Calculated properties

Crystal & Space group & System & Method & Remark & Surface energy [J/m²] & experiment \\
\hline
(111) cuprite-type Ag$_2$O surface & - & 8.1 Å film & LDA & doubtful: it includes the strain energy of another functional's geometry & 0.7 & - \\
β-Sn3N4 & P63/m & (0001) surface, 6.9 Å film & PET-MAD-S 1.6 (machine-learned potential) & - & 1.7 & - \\
(100) LaCu$_2$Ge$_2$ surface & I4/mmm & 8.4 Å film & PBE & doubtful: it includes the strain energy of another functional's geometry & 1.2 & - \\
LaIrP & I41md & (110) surface, 4.4 Å film & PET-OMat-S (machine-learned potential) & - & 1.0 & - \\
Cu3Pt & Pm-3m & (111) surface, 6.4 Å film & WC & doubtful: it includes the strain energy of another functional's geometry & 1.7 & - \\
FeCoNi & I4mm & (100) surface, 3.7 Å film & EAM (force field) & - & 2.0 & - \\
(110) TiAg surface & P4/nmm & 4.0 Å film & LDA & - & 1.9 & - \\
rock-salt PbSe & Fm-3m & (110) surface, 8.7 Å film & PET-OMAD-S (machine-learned potential) & - & 0.3 & - \\
(010) PtPdSe$_4$ surface & P2$_1$/c & 11.6 Å film & LDA & doubtful: it includes the strain energy of another functional's geometry & 0.8 & - \\
Mn2SeTe & R3m & (11-20) surface, 4.2 Å film & PBEsol & not the ground state & 0.4 & - \\
Ta2O5 & Pmmn & (010) surface, 13.0 Å film & SevenNet-l3i5 (machine-learned potential) & - & 0.7 & - \\
CoAl & C2/m & (001) surface, 11.6 Å film & PBEsol & - & 2.2 & - \\
(001) WMo surface & Imma & 8.9 Å film & PBEsol & - & 3.4 & - \\
(110) zircon LuVO$_4$ surface & - & 5.0 Å film & r²SCAN+rVV10 & - & 1.1 & - \\
PdPb2 & I4/mcm & (101) surface, 4.5 Å film & r²SCAN+SOC & doubtful: it includes the strain energy of another functional's geometry & 0.5 & - \\
(11$\bar{2}$0) InGaN$_2$ surface & P3m1 & 8.4 Å film & PET-MAD-S 1.6+D3(BJ) (machine-learned potential) & - & 1.6 & - \\
(10$\bar{1}$0) FeSi surface & P6$_3$/mmc & 4.8 Å film & PBEsol & doubtful: it includes the strain energy of another functional's geometry & 1.9 & - \\
(100) ZrFePdSi$_2$ surface & I$\bar{4}$m2 & 5.8 Å film & PBE & doubtful & 2.1 & - \\
(010) M-type YTaO$_4$ surface & - & 16.6 Å film & PBE & - & 1.2 & - \\
(010) Ti$_2$N$_2$O surface & Cmc2$_1$ & 6.0 Å film & MACE-MPA-0 (machine-learned potential) & - & 1.2 & - \\
AgAl & R-3m & (10-11) surface, 7.7 Å film & r²SCAN & doubtful: it includes the strain energy of another functional's geometry & 0.9 & - \\
(110) Li$_2$AgGe surface & Fm$\bar{3}$m & 6.6 Å film & r²SCAN & doubtful: it includes the strain energy of another functional's geometry & 0.7 & - \\
(110) HfNF surface & F$\bar{4}$3m & 12.7 Å film & AM05 & doubtful: it includes the strain energy of another functional's geometry & 1.1 & - \\
(100) Ge$_3$Si$_2$C surface & Imm2 & 9.1 Å film & r²SCAN & - & 1.2 & - \\
BaNiS2 & P4/nmm & (100) surface, 10.8 Å film & r²SCAN & doubtful: it includes the strain energy of another functional's geometry & 0.7 & - \\
HfZr & P-6m2 & (11-20) surface, 4.8 Å film & WC & doubtful: it includes the strain energy of another functional's geometry & 1.9 & - \\
CaBi2 & Cmcm & (001) surface, 6.8 Å film & PBEsol & - & 0.7 & - \\
(11$\bar{2}$0) ZrTiGe$_2$ surface & P$\bar{6}$m2 & 7.9 Å film & PET-OMat-S (machine-learned potential) & - & 1.6 & - \\
(010) TiMoSi$_2$ surface & P$\bar{6}$m2 & 8.8 Å film & LDA & doubtful: it includes the strain energy of another functional's geometry & 2.4 & - \\
(010) Ga$_3$P$_2$As surface & Cm & 11.7 Å film & PBEsol & - & 0.8 & - \\
(110) GaAs surface & - & 12.2 Å film & r²SCAN+D3(BJ)+SOC & doubtful: it includes the strain energy of another functional's geometry & 0.9 & surface energy 0.76 J/m² (single crystal, (110) face, double cantilever beam) \\
(001) beta-TaNO surface & P2$_1$/c & 10.1 Å film & LDA & - & 2.1 & - \\